First-principles data

| compound | symmetry | method | low-frequency dielectric constant |
|---|---|---|---|
| Cd(SeCN)2 | C2/m | r2SCAN meta-GGA | 10 |
| MnSiP | Aea2 | r2SCAN meta-GGA | 43 |
| perovskite LaWN3 | - | r2SCAN meta-GGA | 74 |
| CsNaZrO3 | I4mm | r2SCAN meta-GGA | 12 |